DFT results

- (111)-oriented TiN terminated by a full monolayer of NH instead of the next plane of nitrogen, reaction N-H* + Ru(EtCp)2 → N-Ru(EtCp)* + EtCpH (Ru(EtCp)2 = bis(ethylcyclopentadienyl)ruthenium), 0.93 nm² cell: rev-vdW-DF2//r2SCAN+rVV10 (remark: not checked against measurements) reaction energy between isolated reactants and isolated products 0.70 eV
- elementary step AlH(N(CH₃)₂)* → AlH* + N(CH₃)₂* over the Al/Ni-terminated NiAl(110) slab: rev-vdW-DF2 (remark: this method puts whole depositions too far uphill) reaction energy with each species adsorbed separately 0.78 eV
- the reaction NH2NH* → NH2N* + H* on Mo(111): optB88-vdW//rev-vdW-DF2 (remark: not checked against measurements) reaction energy with each species adsorbed separately -0.27 eV
- SiICH₃* → CH₃* + SiI* on the Si-terminated TiSi(210) surface (b < c < a): rev-vdW-DF2 (remark: not checked against measurements) reaction energy with each species adsorbed separately 0.60 eV
- bond-switch-generated a-SiO₂ of normal density, reaction Si-O + HF → Si-F + H-O of one molecule with one Si-O bond, at one 1.61 Å bond picked as typical, with the attacked Si bonded to 4 O, and the leaving O to 2 Si at an angle of 141° to the bond: r2SCAN+rVV10 (remark: this method missed its lab check on reaction energies; the glass is a bond-switching model) reaction energy ΔE referenced to the isolated molecule and the bare glass, negative if favorable 0.12 eV
- W (110), bare, reaction AlEt3 → AlEt2* + Et* (AlEt3 = triethylaluminium), 1.13 nm² cell: optB88-vdW//r2SCAN+rVV10 (remark: not checked against measurements) E(adsorbed products) − E(separated reactants) -2.59 eV
- amorphous Si3N4 with 4.3 NH2 and 4.3 NH per nm², reaction Mo(CO)6 → MoC6O6(NH2)* (in which the surface's Si-N bond parts, with what it took from the surface in brackets) at a full inhibitor layer of trichloro(propyl)silane (bound by Si(nPr)Cl3 + H* → SiC3H7Cl2* + HCl; 2.6 per nm²), 1.16 nm² cell: HSE06-D3(BJ)//r2SCAN+rVV10 (remark: not checked against measurements; its edge-sharing tetrahedra may be unusually reactive; one patch of a glass that a learned potential made; the slab has a lower form) E(adsorbed products) − E(separated reactants) 1.25 eV
- reaction RuO(Cp)* → Ru(Cp)* + O* on Ru(10-11): RPBE//rev-vdW-DF2 (remark: this method puts whole depositions too far uphill) reaction energy with each species adsorbed separately -0.65 eV